monoclinic hafnia [P21/c], substitutional gold impurity at the hafnium site, charge 0, spin 1/2, about C1 symmetry, nucleus: O with 3 Hf at 2.06 to 2.16 Å and 1 O at 2.36 Å, 2.36 Å from the atom with the most spin; PBEsol on HSE06 geometries (remark: this charge is never the stable one); a_iso(¹⁷O): -25.3 MHz; uniaxial hyperfine constant b of the oxygen-17 nucleus (A∥ = a + 2b): -36.8 MHz; eQV_zz/h at the ¹⁷O nucleus: -3.34 MHz; Voronoi spin population of the atom: 0.235 electrons
α-quartz silica [P3221], substitutional carbon impurity at the silicon site adjacent to copper in an interstitial position, charge 0, spin 1/2, about C2 symmetry, nucleus: O with 2 Si at 1.62 to 1.63 Å, 4.26 Å from the atom with the most spin, mean of 2 alike; DD-PBE0 on HSE06 geometries; a_iso(¹⁷O): -1.42 MHz; uniaxial hyperfine constant b of the oxygen-17 nucleus (A∥ = a + 2b): -0.72 MHz; eQV_zz/h at the ¹⁷O nucleus: -5.07 MHz; Voronoi spin population of the atom: 0.003 electrons
alpha-aluminum oxide [R-3c], substitutional carbon impurity at the oxygen site, charge -1, spin 1/2, about C2 symmetry, nucleus: O with 4 Al at 1.84 to 1.99 Å, 2.79 Å from the atom with the most spin, mean of 2 alike; DD-PBE0 on HSE06 geometries; a_iso(¹⁷O): -3.61 MHz; uniaxial hyperfine constant b of the oxygen-17 nucleus (A∥ = a + 2b): -1.75 MHz; eQV_zz/h at the ¹⁷O nucleus: 2.98 MHz; Voronoi spin population of the atom: 0.010 electrons